crystal & symmetry & system & theory & remark & Y 3d XPS binding energy shift from the pristine host (initial-state approximation, one atom 4.8 Å away from the defect center) [eV] \\
\hline
cubic Y2O3 & Ia-3 & interstitial H next to interstitial O, charge -1 & r2SCAN & such values missed their lab check, which had only other elements & -0.43 \\